Computed values

freestanding (001)-oriented ZrO2 thin film 6 cation layers thick, cut from the ferroelectric orthorhombic Pca2_1 phase, polar axis ∥ c, per 1×2 cell of 53 Å²: 2 OH⁻ on the positive face, 2 H⁺ on the negative face, 2 Al-for-Zr substitutions, 1 O vacancy, with Al in the surface cation layer at the negative end of the polarization by r²SCAN+rVV10 (remark: not checked against measurements; includes a lasting rearrangement of the host) → effective coordination number averaged over Al sites 3.95, average nearest-neighbor bond length of Al 1.770 angstrom, mean net atomic charge of Al from Bader analysis 2.48 e, closest Al···Al contact distance 2.71 angstrom, nearest oxygen vacancy–aluminum distance 3.26 angstrom, avg. bond-vector change (far from dopants) 0.01 angstrom
freestanding (101)-oriented tetragonal HfO2 (P42/nmc) thin film with a thickness of 6 cation layers, indexed on a 3.6 × 3.6 × 5.2 Å cell, bare, doped with 1 Al for Hf and 1 interstitial H per 45 Å² cell, dopants in the second cation layer by r²SCAN+rVV10 (remark: not checked against measurements; the doped film is only metastable) → effective coordination number averaged over Al sites 4.6, average nearest-neighbor bond length of Al 1.850 angstrom, mean net atomic charge of Al from Bader analysis 2.50 e, minimum Al–H distance 2.15 angstrom, avg. bond-vector change (far from dopants) 0.03 angstrom